Crystal & Theory & Remark & Activation barrier from the separately adsorbed reactants [eV] \\
\hline
the reaction TiF4* + AlCl3* → AlCl3F* + TiF3* on Al-terminated γ-TiAl(110) & rev-vdW-DF2 & this method missed its lab check & 0.86 \\